Computed values

Au4SnSb3 (Imm2) | r²SCAN | mean Bader charge (Au) -0.51 e | mean Bader charge (Sn) 0.74 e | mean Bader charge (Sb) 0.44 e
Y2Ta4Al3C3 (C2/c) | r²SCAN | mean Bader charge (Y) 1.63 e | mean Bader charge (Ta) 1.11 e | mean Bader charge (Al) -0.57 e | mean Bader charge (C) -1.99 e
CoO8S2Sn (P-1) | r²SCAN+U | mean Bader charge (Co) 1.53 e | mean Bader charge (Sn) 1.64 e | mean Bader charge (S) 4.08 e | mean Bader charge (O) -1.42 e
La2AgZn4In3 intermetallic (P-4m2) | r²SCAN | mean Bader charge (La) 1.49 e | mean Bader charge (Ag) -0.58 e | mean Bader charge (Zn) -0.29 e | mean Bader charge (In) -0.41 e